compound & symmetry & functional & remark & direction-averaged hole mass mh (harmonic mean) [m0] \\
\hline
Al5P3Sb2 & R3m & v2-sregTM & - & 0.275 \\
BeCu2Cl4 & I-42m & r²SCAN+D4 & - & 2.313 \\
MgCd5S4TeSe & Cm & GGA-PBEsol & doubtful & 0.347 \\
HgZnS2 & Cm & DFT-LDA & - & 0.203 \\
KIBr & C2/m & GGA-PBEsol & doubtful & 1.866 \\
GaMoO4F & P4/nmm & r²SCAN+D3(BJ)-ATM & - & 2.291 \\
Ca2Au2SeTeF2 & P4mm & r²SCAN & - & 0.807 \\
KLuO2 & P63/mmc & r²SCAN & - & 1.292 \\